The point defect Va_C⁰ in cesium rubidium carbide CsRbC2 [Pnma] (supercell size: 32 atoms, reference: pure elements) was studied in HSE (remark: doubtful: it includes the strain energy of another functional's geometry), where its defect formation enthalpy ΔHf equals 3.43 eV. Within r2SCAN+D3(BJ), the point defect Va_Mg⁰ (site 1 of 2) in magnesium platinum gallium oxide Mg2PtGaO6 [R3] (supercell size: 40 atoms, reference: pure elements) is found to have a defect formation enthalpy ΔHf of 8.65 eV. Within HSE, the point defect Ge_Si⁰ in SnSiGe2 [Pmc21] (supercell size: 32 atoms, reference: pure elements) is found to have a defect formation enthalpy ΔHf of -0.05 eV. A neutral S-on-Se antisite (next to 3 Hg and 1 Zn) in HgZnSSe [Pm] (32-atom cell, from the pure elements) was studied in r²SCAN, where its defect formation enthalpy ΔHf equals -0.15 eV. Within mBEEF, the point defect Va_Sr⁰ in strontium cobalt niobium oxide Sr2CoNbO6 [Fm-3m] (supercell size: 40 atoms, reference: pure elements) (remark: doubtful: it includes the strain energy of another functional's geometry) is found to have a defect formation enthalpy ΔHf of 12.76 eV. Within r²SCAN, the point defect H_i⁰ in palladium telluride PdTe [R-3m] (28-atom host supercell, Te-rich regime) (remark: doubtful: it includes the strain energy of another functional's geometry) is found to have a defect formation enthalpy ΔHf of 1.20 eV. Within r²SCAN, the point defect Va_O⁰ (site 2 of 2) in calcium tantalum oxide Ca3TaO6 [R-3] (supercell size: 40 atoms, reference: pure elements) is found to have a defect formation enthalpy ΔHf of -1.00 eV. Within DFT-LDA, the point defect Va_P⁰ (site 3 of 4) in InAl5P4As2 [Pm] (supercell size: 24 atoms, reference: pure elements) (remark: doubtful: it includes the strain energy of another functional's geometry) is found to have a defect formation enthalpy ΔHf of 2.92 eV. Within HSE, a neutral N interstitial in CoNi4Cu3 [P2/m] (32-atom cell, from the pure elements) (remark: doubtful: it includes the strain energy of another functional's geometry) is found to have a defect formation enthalpy ΔHf of 0.36 eV. The point defect Al_i⁰ in CaCuAl intermetallic [I4/mmm] (supercell size: 30 atoms, reference: pure elements) was studied in DFT-LDA (remark: doubtful: it includes the strain energy of another functional's geometry), where its defect formation enthalpy ΔHf equals 0.52 eV. Within PET-OMat-S (machine-learned potential), a neutral Al interstitial in Ti4AlAsN2 [P-6m2] (32-atom cell, from the pure elements) is found to have a defect formation enthalpy ΔHf of 1.75 eV. The point defect Va_Y⁰ in Mg3Y3AgCuZn [P-6] (supercell size: 27 atoms, reference: pure elements) was studied in DFT-LDA (remark: doubtful: it includes the strain energy of another functional's geometry), where its defect formation enthalpy ΔHf equals 2.64 eV. The point defect W_Ru⁰ in W2Ru3Ir3 intermetallic [P-6m2] (supercell size: 24 atoms, reference: pure elements) was studied in HSE (remark: doubtful: it includes the strain energy of another functional's geometry), where its defect formation enthalpy ΔHf equals 1.10 eV. The point defect Pb_Fe⁰ in lithium iron lead oxide LiFePb2O6 [R3] (supercell size: 40 atoms, reference: pure elements) was studied in DFT-LDA (remark: doubtful: it includes the strain energy of another functional's geometry), where its defect formation enthalpy ΔHf equals 2.59 eV. The point defect Va_Si⁰ (next to 3 Si and 1 Sn) in Sn6GeSi3 [R3m] (supercell size: 30 atoms, reference: pure elements) was studied in vdW-DF2 (remark: doubtful: it includes the strain energy of another functional's geometry), where its defect formation enthalpy ΔHf equals 0.53 eV. The point defect Va_Te⁰ (site 1 of 2) in strontium gallium telluride SrGa2Te4 [Cccm] (supercell size: 28 atoms, reference: pure elements) was studied in optB88-vdW (remark: doubtful: it includes the strain energy of another functional's geometry), where its defect formation enthalpy ΔHf equals 1.80 eV. Within SevenNet-0 (machine-learned potential), the point defect Va_Ba⁰ (14-fold site) in Ba9Ge4O [C2/m] (supercell size: 28 atoms, reference: pure elements) is found to have a defect formation enthalpy ΔHf of 0.67 eV. The point defect Va_Mg⁰ (5-fold site) in magnesium manganese nitride Mg3MnN3 [Cmcm] (supercell size: 28 atoms, reference: pure elements) was studied in r²SCAN, where its defect formation enthalpy ΔHf equals 3.31 eV. Within r2SCAN+D4, the point defect Sb_In⁰ in In2SbBi [P-4m2] (supercell size: 32 atoms, reference: pure elements) is found to have a defect formation enthalpy ΔHf of 1.54 eV. Within GGA-PBEsol, a neutral Ti-on-Ga antisite (site 3 of 4) in Sc2TiGa9 [P4/mmm] (24-atom cell, from the pure elements) is found to have a defect formation enthalpy ΔHf of 0.40 eV. Within optB88-vdW, the point defect Va_Al⁰ (site 5 of 5) in Mo2NiAl9 intermetallic [P1] (supercell size: 36 atoms, reference: pure elements) (remark: doubtful: it includes the strain energy of another functional's geometry) is found to have a defect formation enthalpy ΔHf of 1.74 eV. The point defect Ti_Ta⁰ (site 1 of 2) in Ta2TiSi3C6 [P3m1] (supercell size: 36 atoms, reference: pure elements) was studied in r²SCAN, where its defect formation enthalpy ΔHf equals -0.68 eV. The point defect Va_Te⁰ (site 1 of 5) in TiMo3Se3Te5 [P1] (supercell size: 24 atoms, reference: pure elements) was studied in r²SCAN (remark: doubtful: it includes the strain energy of another functional's geometry), where its defect formation enthalpy ΔHf equals 2.76 eV. Within GGA-PBEsol, the point defect Zn_Si⁰ in yttrium palladium zinc silicide Y3PdZn3Si2 [P31m] (supercell size: 27 atoms, reference: pure elements) is found to have a defect formation enthalpy ΔHf of 1.14 eV. The point defect Si_Nb⁰ in niobium ruthenium silicide Nb2RuSi2 [C2/m] (supercell size: 30 atoms, reference: pure elements) was studied in GGA-PBEsol, where its defect formation enthalpy ΔHf equals 1.77 eV. The point defect Va_N⁰ (site 2 of 3) in indium gallium nitride In2GaN3 [Cc] (supercell size: 36 atoms, reference: pure elements) was studied in r2SCAN+rVV10, where its defect formation enthalpy ΔHf equals 2.34 eV. The point defect Va_Ta⁰ (site 3 of 3) in Ta7Nb9 intermetallic [Pm-3m] (32-atom host supercell, Nb-rich regime) was studied in HSE (remark: doubtful: it includes the strain energy of another functional's geometry), where its defect formation enthalpy ΔHf equals 2.39 eV. The point defect Va_Cr⁰ in WCrCo2 intermetallic [P4/mmm] (supercell size: 32 atoms, reference: pure elements) was studied in GGA-PBEsol, where its defect formation enthalpy ΔHf equals 2.33 eV. The point defect Va_Y⁰ in YPd7 intermetallic [Fm-3m] (32-atom host supercell, Pd-rich regime) was studied in optPBE-vdW (remark: doubtful: it includes the strain energy of another functional's geometry), where its defect formation enthalpy ΔHf equals 0.49 eV. Within GGA-PBEsol, the point defect Ca_Mg⁰ (next to 2 Ca, 3 In and 5 Mg) in Ca3Mg7In4 intermetallic [P-1] (supercell size: 28 atoms, reference: pure elements) is found to have a defect formation enthalpy ΔHf of 0.22 eV. Within GGA-PBEsol, the point defect Pt_Ge⁰ in yttrium platinum germanide YPt2Ge [P63/mmc] (supercell size: 32 atoms, reference: pure elements) (remark: doubtful) is found to have a defect formation enthalpy ΔHf of 0.95 eV. The point defect Zn_Sb⁰ in SrZnSbF [P4/nmm] (supercell size: 32 atoms, reference: pure elements) was studied in GGA-PBEsol (remark: doubtful), where its defect formation enthalpy ΔHf equals 1.70 eV.